First-principles data

| compound | space group | method | result |
|---|---|---|---|
| monoclinic NiIr3O6 | P2/m | r²SCAN | saturation magnetisation μ_0M_s 0.17 T; degree of spin polarisation at the Fermi energy 50 % |
| monoclinic MnPtCl6 | C2 | r2SCAN+U+rVV10 | saturation magnetisation μ_0M_s 0.31 T |
| tetragonal ordered Ba0.5Ca0.5IrSi | P4mm | r2SCAN+rVV10 | saturation magnetisation μ_0M_s 0.024 T; degree of spin polarisation at the Fermi energy -30 % |
| orthorhombic Ca4MgN | Cmcm | r2SCAN+rVV10 | saturation magnetisation μ_0M_s 0.019 T; degree of spin polarisation at the Fermi energy -47 % |
| rhombohedral Sr3NiRhO6 | R-3c | r²SCAN | saturation magnetisation μ_0M_s 0.080 T; degree of spin polarisation at the Fermi energy 100 % |
| Ca2NiNbO6 | P21/m | r2SCAN+U | saturation magnetisation μ_0M_s 0.10 T; degree of spin polarisation at the Fermi energy 100 % |
| Ba4PdCu | P2/m | r2SCAN+rVV10 | saturation magnetisation μ_0M_s 0.023 T; degree of spin polarisation at the Fermi energy 24 % |
| triclinic CrMoTe4 | P1 | r2SCAN+rVV10 | saturation magnetisation μ_0M_s 0.008 T; degree of spin polarisation at the Fermi energy -22 % |
| Tutton salt Tl2Cu(SeO4)2·6H2O | - | r²SCAN | saturation magnetisation μ_0M_s 0.033 T |
| tetragonal trirutile CrTa2O6 | - | r2SCAN+U | saturation magnetisation μ_0M_s 0.46 T; degree of spin polarisation at the Fermi energy 99 % |
| monoclinic Ca2NiRuO6 | C2/m | r2SCAN+U | saturation magnetisation μ_0M_s 0.41 T; degree of spin polarisation at the Fermi energy 100 % |
| orthorhombic Cr2ZrTaO8 | Cmmm | r²SCAN | saturation magnetisation μ_0M_s 0.44 T; degree of spin polarisation at the Fermi energy 100 % |